Computed values

Compound & Symmetry & Theory & Result \\
\hline
SrSiP₂ & I4̄2d & r2SCAN meta-GGA & C11 144 GPa; C12 53.9 GPa; C13 38.0 GPa; C33 58.6 GPa; C44 29.9 GPa; C66 22.9 GPa \\
EuSnF7 & P21 & r2SCAN and HSE06 & C44 26.1 GPa; C55 24.4 GPa; C66 75.2 GPa; C15 12.3 GPa; C25 16.3 GPa; C35 -5.2 GPa \\